DFT results

| Crystal | Symmetry | System | Functional | Remark | Result |
|---|---|---|---|---|---|
| trigonal TiCdTeO$_{6}$ | P312, #149 | - | r²SCAN+D3(BJ)-ATM | - | volume 12.2 Å³ per atom |
| triclinic Ru$_{5}$Nb$_{2}$Ti$_{3}$ | P-1, #2 | Hf-for-Nb substitution (HfNb), site fraction 1/6 | r²SCAN | - | substitution energy -1.09 eV |
| TiNbVIr | F-43m | (110) surface, 10.9 Å film | LDA | doubtful: it includes the strain energy of another functional's geometry | surface energy 3.04 J/m² |
| orthorhombic GaAlAg$_{2}$Mg$_{12}$ | Cmmm, #65 | - | PET-OMat-S (machine-learned potential) | - | shear modulus (Hill average) 16.23 GPa; Young's modulus (Hill average) 42.69 GPa; highest zone-centre vibration of the computed cell 266.9 cm⁻¹; energy of mixing from Mg6AgAl and Mg6AgGa in the I4/mmm structure 1.858 meV/atom; Poisson's ratio (Hill average) 0.315; longitudinal speed of sound in a polycrystal 4.487 km/s |
| triclinic Mo$_{3}$TiHf$_{2}$N$_{6}$ | P1, #1 | neutral Mo monovacancy (VMo) (site 3 of 3), 36-atom supercell | PBEsol | - | density of states within about 0.4 eV of the Fermi level 0.323 states/eV per atom |
| ZrSeHI | R3m | - | rev-vdW-DF2 | - | volume 20.6 Å³ per atom |
| cubic PdBaGe | P2$_{1}$3, #198 | - | r²SCAN | - | volume 26.3 Å³ per atom |
| monoclinic CuLi$_{5}$O$_{4}$(100) | C2/m, #12 | 8.9 Å slab | WC | - | electron affinity 4.47 eV |
| Zr4InN | P2/m | neutral N vacancy, 24-atom cell | PBEsol | - | density of states within about 0.4 eV of the Fermi level 0.843 states/eV per atom |
| Cu3SbS4 | Pmn21 | Zr substituting for Cu (site 2 of 2), 1 in 12 | r²SCAN | - | lattice constant a 7.470 Å; lattice constant b 6.549 Å; lattice constant c 6.483 Å; mean distance from the doped site to its 4 nearest neighbours 2.474 Å; change in volume per atom 2.326 % |
| monoclinic TiZr$_{2}$GeO$_{8}$ | P2, #3 | Sb-for-Ge substitution (SbGe), site fraction 1/4 | r²SCAN | - | net spin moment of the cell 1 μB; largest spin moment on one atom 0.213 μB |
| rhombohedral Pt$_{4}$Yb$_{3}$ | R-3, #148 | Au-for-Pt substitution (AuPt) (site 1 of 3), site fraction 1/16 | HSE06 | doubtful: it includes the strain energy of another functional's geometry | substitution energy 0.23 eV |
| monoclinic AsS$_{2}$ | P2$_{1}$, #4 | - | OFR2 | doubtful: it includes the strain energy of another functional's geometry | formation energy -0.14 eV per atom |
| hexagonal AlZr$_{5}$Sb$_{3}$ | P6$_{3}$/mcm, #193 | Si-for-Al substitution (SiAl), site fraction 1/4 | HSE06 | - | density of states within about 0.4 eV of the Fermi level 0.355 states/eV per atom |
| monoclinic WTiHfGe$_{6}$ | P2, #3 | neutral Ti-on-W antisite (TiW), 36-atom supercell | r²SCAN+SOC | - | density of states within about 0.4 eV of the Fermi level 0.302 states/eV per atom |
| Ti2Pt3Zn | C2/m | (100) surface, 8.2 Å film | HSE06 | - | density of states within about 0.2 eV of the Fermi level 0.262 states/eV per atom; spin polarisation near the Fermi level 0.42 %; largest spin moment on one atom 0.781 μB |